We ran DFT (LDA) on a tetragonal Y$_{2}$ZrSb$_{3}$(100) slab (I4/mmm) (slab thickness = 8.5 Å) and found that its theoretical band gap is 0.00 eV.

When Ta8V3Mo (I4mm) is calculated with HISS, the theoretical band gap is 0.00 eV.

We ran DFT-PBEsol on a monoclinic Ta$_{4}$W$_{4}$Mo$_{3}$(110) slab (C2/m) (slab thickness = 8.9 Å) and found that its theoretical band gap is 0.00 eV.

We ran DFT-HSE06 on a monoclinic Ba$_{2}$Nb$_{2}$O$_{7}$(110) slab (C2/m) (slab thickness = 18.6 Å) and found that its theoretical band gap is 5.58 eV.

When a thin (010)-oriented layer of FePd$_{5}$ (thickness of about 11 Å, with substitution of the outermost Pd by Cu) is calculated with HSE03, the theoretical band gap is 0.00 eV.

When a cubic LiScIrSb(110) slab (F$\bar{4}$3m) (slab thickness = 6.8 Å) is calculated with vdW-DF3-opt2, the theoretical band gap is 0.00 eV.

We ran DFT (LDA) on a trigonal CaLa$_{2}$Te$_{3}$(10$\bar{1}$0) slab (P$\bar{3}$m1) (slab thickness = 11.7 Å) and found that its theoretical band gap is 0.00 eV.

When cubic Co$_{6}$BSnPb (F$\bar{4}$3m) is calculated with PBEsol+DMFT, the theoretical band gap is 0.00 eV.

When monoclinic Hg$_{3}$CdS$_{2}$Te$_{2}$ (Cm) is calculated with DFT-HSE06, the theoretical band gap is 0.00 eV.

When a nanosheet of orthorhombic BaSeS (Cmcm) (1 layer thick) is calculated with HSE06+D3, the theoretical band gap is 2.36 eV.

When the (100) surface of Zn2In3 (P4/mbm) (7.2 Å film) is calculated with r2SCAN+SOC, the theoretical band gap is 0.00 eV.

When the (001) surface of Ag4SnSe5 (I4/m) (8.2 Å film) is calculated with HISS, the theoretical band gap is 0.00 eV.

We ran DFT-r2SCAN on orthorhombic Ag$_{5}$Sn (Cmmm) and found that its theoretical band gap is 0.00 eV.

When a rhombohedral Ba$_{2}$Pt$_{6}$SiAs(11$\bar{2}$0) slab (R$\bar{3}$m) (slab thickness = 13.4 Å) is calculated with DFT-HSE06, the theoretical band gap is 0.00 eV.

When a trigonal Fe$_{7}$GaAl$_{4}$(10$\bar{1}$0) slab (P$\bar{3}$m1) (slab thickness = 7.0 Å) is calculated with DFT (LDA), the theoretical band gap is 0.00 eV.

We ran HSEsol on an orthorhombic Ag$_{2}$PO$_{4}$(001) slab (Fddd) (slab thickness = 5.9 Å) and found that its theoretical band gap is 0.00 eV.